Calculated properties

According to ωB97M-V/SMD//B3LYP-D4 with 12 explicit outer waters, aqueous-phase [Ce(C2F3O2)(H2O)8]2+ (tricapped trigonal prismatic, doublet, ligand bound by 1 carboxyl O; ligand, in any protonation state: trifluoroacetate) has a net intrinsic atomic orbital charge of the outer-sphere water molecules of 0.54 e.
According to HSE06-D3(BJ)//r2SCAN+rVV10, the etch step (*N)3Si(NH2) + HCl(g) → (*N)2SiCl(NH2) + *NH (HCl breaking the Si-N back bond) on β-Si3N4(10-10) with 4.5 NH2 and 4.5 NH per nm² (1.32 nm² cell) (remark: r2SCAN+rVV10 missed its lab check on barriers; a higher saddle may lie on the way; the saddle covers only a later part of the step; the saddle covers only part of the step) has a reverse barrier of 0.27 eV.
According to GGA-PBEsol, a kink in the close-packed type-B ledge, whose riser is a triangular microfacet, on the (111) surface of Al (Fm-3m) (kinked (9 11 5) surface without reconstruction, kink separation 7.1 Å, terraces of width 8.2 Å, 8-coordinate aluminum atom counting bonds up to 3.41 Å) has a displacement u_⊥ from the bulk lattice site (normal to the vicinal plane, positive outwards) of 0.00 Å and a mean bond strain with respect to the bulk crystal of -0.3 %.
According to LAK on r2SCAN geometries, an O atom (bonded to 3 Ga; 2.86 Å from the defect) at an O vacancy holding one H (charge -1; as H on metal; the missing O was bonded to 1 In and 2 Ga; nearest metals Ga at 1.7 Å, In at 1.8 Å, Ga at 2.1 Å, Ga at 3.0 Å and Ga at 3.5 Å) in amorphous oxide with a metal composition of In:Ga:Zn = 2:3:1 (remark: such values missed their lab check; a learned potential made the glass; the structure isn't a minimum in HSE06; metals trap two of the electrons, and in HSE06 such forms are almost never as stable as charge +1; includes a lasting rearrangement of the glass) has a ¹⁷O quadrupole coupling C_Q (eQV_zz/h) of 5.01 MHz.
At the HSE06 level, an adatom of H on free-standing monolayer WSi2N4 shows a favoured charge state q for E_F in the middle of the gap of -1 e, a q_max (stable charge states) of 1 e and a lower limit of the stable charge-state range of -1 e.
At the r²SCAN level, Cl on O's site next to Nb on Zr's site in monoclinic ZrO2 (P21/c) (charge -2, on the O site with 3 Zr at 2.05 to 2.16 Å) shows a Bader charge on a single Zr atom at 4.0 Å from the defect centre of 2.54 e, a Bader charge on a single Zr atom at 4.1 Å from the defect centre of 2.50 e, a Bader charge on a single O atom at 4.5 Å from the defect centre of -1.36 e and a Bader charge on a single O atom at 4.7 Å from the defect centre of -1.36 e.
According to optB86b-vdW, a parallel-oriented vdW heterobilayer of MgBr2 on GaSe whose stacking order changes from AbbA BcA to AbbA CaB by in-plane translation (sites labeled bottom to top, uppercase for anions and lowercase for cations, strained to the same lattice parameter) (remark: not checked against measurements; sensitive to the choice of valence shells) has an interlayer binding energy (in AbbA BcA stacking) of 16.94 meV/Å², a sliding barrier out of AbbA BcA stacking of 12.23 meV per unit cell, a sliding barrier per area (out of AbbA BcA stacking) of 0.983 meV/Å², a barrier to interlayer sliding from the AbbA CaB stacking order of 11.79 meV per unit cell and a peak interlayer shear stress (out of AbbA BcA stacking) of 221 MPa.
At the rev-vdW-DF2 level, SiH3N(CH3)2 adsorbed on the mixed cobalt/silicon-terminated (100) face of CoSi already covered with 3.4 CO species per square nanometer (lateral cell area: 1.17 nm²) (remark: an adsorbed state may be short-lived; it may split as it lands) shows a d_max(Si-H) within the adsorbate of 1.89 Å.
According to rev-vdW-DF2//r2SCAN+rVV10, the etch step *GaBr + HBr(g) → *GaBr-Br + H (on 1 P), where Br is shared with Ga (HBr splitting its H-Br bond; once the site has reacted with 1 HBr) on pristine GaP(110) surface (A = 1.25 nm² per surface cell) (remark: not checked against measurements; the product is barely a minimum) has a ΔE from the separated reactants to the product of -0.74 eV.
According to PBEsol on r2SCAN geometries, an Ni atom inserted into amorphous AlN (q = +1 e, Fermi level in mid-gap, arithmetic mean over the global-minimum sites of the cells) (remark: not checked against measurements; a learned potential made the glass) has a dissolution energy relative to bulk Ni of 1.26 eV and a solution energy relative to a free Ni atom of -4.20 eV.
At the HSE06 level, H_i near the o-Hf0.5Zr0.5O2(100)/a-SiO2 interface (2.3 Å into the orthorhombic Hf0.5Zr0.5O2 from interface 1, bonded to 1 O at charge +1, bonded to 1 Si at charge -1, Fermi level at the VBM of orthorhombic Hf0.5Zr0.5O2, against H2 molecules) (remark: one site in one model; the H stays a proton, with its electrons on the stack's own atoms; not checked against measurements) shows a formation energy of the 0 charge state of 2.55 eV.
According to ωB97M-V//r2SCAN+rVV10, the reaction Hf* + 4 F* + NH3(g) → Hf vacancy + HfF4(NH3)(g) at a top Hf atom (originally bonded to 6 F; already out on the surface, 6.3 Å from its lattice site) on fluorinated (-111) surface of monoclinic HfO2 with 18.3 F atoms per nm² (restructured surface, 1.31 nm² supercell) (remark: not checked against measurements; the surface has many rebuilt forms, and lower ones may exist; the surface is metastable, as it has a lower form) has an overall reaction energy per atom removed of 1.48 eV.
At the r²SCAN level, heavily thallium-doped InP (F-43m, 1.2×10²¹ dopant atoms/cm³ on 6.25% of the indium sites) (regular array of uncharged dopant atoms, r2SCAN+rVV10-optimized cell of the undoped host, spin-orbit effects omitted) (remark: not checked against measurements) shows an electron–dopant scattering potential (rms matrix element × cell volume) for states 1.07 Å⁻¹ apart and 0.81 eV from the band edge of 61 eV Å³.
According to rev-vdW-DF2, Al(C2H5)3 adsorbed on Al/Cu-terminated η2-CuAl (001) (b < c < a axis convention) (remark: some starts fell apart, so it may be short-lived) has a shortest Al-Cu distance (adsorbate Al, surface Cu) of 2.38 Å, a shortest Al-Al bond length at the adsorbate/surface interface of 2.76 Å, a shortest C-Al distance (adsorbate C, surface Al) of 2.14 Å, a d_max(Al-C) within the adsorbate of 2.35 Å and a longest C–C bond in the adsorbed species of 1.54 Å.
At the r2SCAN on HSE06 geometries level, In_Ga-Mg_Ga in α-GaN (charge 0, spin 1/2, about C1 symmetry, nucleus: Ga with 4 N at 1.91 to 1.96 Å, 1.91 Å from the atom with the most spin, the highest in isotropic coupling's size of 3 such) (remark: may not be the lowest state of this charge; the cell is far too small for this state; sensitive to the k-mesh; the isotropic part lacks core polarization; in a test radical the isotropic part was over 25% off the all-electron value) shows a Fermi contact term for ⁶⁹Ga of -32.1 MHz and an axial hyperfine coupling constant b of ⁶⁹Ga (with A∥ = a + 2b) of 1.09 MHz.
At the LAK on r2SCAN geometries level, an O atom (bonded to 4 Zn; 3.48 Å from the defect) at interstitial H (charge +1; as a hydroxyl; nearest metals Zn at 2.5 Å, Zn at 2.5 Å, Zn at 2.6 Å, Zn at 2.8 Å and Zn at 2.9 Å) in amorphous Ga-Zn oxide (Ga:Zn = 1:5) (remark: such values missed their lab check; a learned potential made the glass; includes a lasting rearrangement of the glass) shows a ¹⁷O quadrupole coupling C_Q (eQV_zz/h) of 2.02 MHz.
According to HSE06-D3(BJ)//r2SCAN+rVV10, the reaction O-Nb(OEt)4* + H2O → O-Nb(OH)(OEt)3* + EtOH (co-reactant's ligand exchange; following O-H* + Nb(OEt)5 → O-Nb(OEt)4* + EtOH; the grafted Nb is bonded to one O and one OH of the surface) on (101) face of α-cristobalite (SiO2) bearing 4.9 single silanols (≡Si–OH) per square nanometre (lateral cell size 1.63 nm²) has a theoretical HOMO–LUMO gap of the thin slab before reaction (including surface states) of 5.36 eV, an ε_HOMO of the starting slab relative to the vacuum level of -7.42 eV, a lowest unoccupied eigenvalue of the slab prior to the step (E_vac = 0) of -2.06 eV, a theoretical thin-slab band gap including surface states at the transition state of 5.64 eV, a theoretical band gap of the thin slab after the reaction step (surface states included, any gas-phase product removed) of 5.68 eV and a vacuum-referenced highest occupied level of the reacted slab once any volatile product has desorbed of -7.74 eV.
According to ωB97X-D3(BJ), gaseous Hf(NMe2)3(OSiH3) (name: tris(dimethylamido)(siloxo)hafnium) has a distance between the central Hf atom and a coordinating N atom of 2.034 Å, a Hf–O distance of 1.985 Å, a N–Hf–N angle of 108 degrees and an angle between the Hf–N and Hf–O bonds of 111 degrees.
According to HSE06 (partly with r2SCAN force constants) + T-matrix and Boltzmann transport, Mg_i in B4 ZnO (+2 charge state, 1 × 10²⁰ defects per cm³, excluding scattering by free carriers, isotropic average) (remark: the same calculation in r2SCAN missed its lab check on dopants that give free carriers; the defect's scattering is probably a little low; rough, as an atom is too loosely held to be harmonic) has a decrease in the lattice contribution to the thermal conductivity at 300 K of 46 % and an excess thermal resistivity at 300 K of 15 m K/kW.
At the r2SCAN + one-dimensional multiphonon theory with HSE06 coupling level, Zn_Ga-Va_As in zinc blende GaAs (F-43m) (total magnetic moment 1 μB for q = +1 and 0 μB for q = 0, metastable configuration at q = 0) (remark: one charge is never the lowest (negative U); one vibration describes it poorly; one charge would lose its carrier to a band; from an extrapolated curve; such values missed their lab check badly, and real capture can be far faster) shows a hole capture cross section by direct multiphonon emission at 300 K for the defect in charge state 0 of 5.8e-19 cm².
According to r2SCAN+rVV10//rev-vdW-DF2, SiH3CH3(a) → SiH2CH3(a) + H(a) on Si-terminated TaSi2(10-12) predosed to a coverage of 17.7 Ta atoms/nm² (lateral cell area: 1.53 nm²) (remark: the same calculation in rev-vdW-DF2 missed its lab check on clean surfaces' barriers; the layer has a lower arrangement that the search missed; further bonds break past the saddle) has an apparent activation barrier, referenced to the gas-phase reactant of -2.97 eV and a coverage-induced shift of the transition-state energy from its clean-surface value, both relative to the gas phase of -2.13 eV.
At the r²SCAN level, H trapped at a vacancy of N in Ta4N3 (I4/mmm) (the lowest of the inequivalent N sites, H next to 6 Ta) shows a net Bader charge of hydrogen of -0.69 e and a hydrogen atomic volume V from Bader partitioning of 4.2 Å^3.
According to HSE06 + one-dimensional multiphonon theory, C_Si-Na_i in Si-I (overall spin moment 1 μB when the defect charge is 0, 0 μB when it is -1) (remark: one charge is never the lowest (negative U); the pair isn't bound at some charges; such values missed their lab check badly, and real capture can be far faster) has a direct nonradiative multiphonon electron capture cross section at T = 300 K, initial charge state 0 of 5.5e-16 cm², a direct nonradiative multiphonon electron capture cross section at T = 150 K, initial charge state 0 of 6.8e-17 cm², a direct nonradiative multiphonon electron capture cross section at T = 450 K, initial charge state 0 of 1.5e-15 cm², a C_n (300 K, direct multiphonon capture, defect charge q = 0 before capture) of 1.1e-08 cm³/s and an E_a of the electron capture cross section around 300 K, defect initially in charge state 0 of 0.07 eV.
At the r2SCAN+rVV10 level, single Nb atom on Se-deficient freestanding monolayer InSe, one Se atom removed from the top surface (binding site reached from above the sheet) shows a Nb Bader charge of 0.86 e, a Nb magnetic moment (Hirshfeld) of 1.03 Bohr magnetons, a total magnetisation of 1 Bohr magnetons, a shortest niobium–selenium distance of 2.67 Å and a shortest niobium–indium distance of 2.77 Å.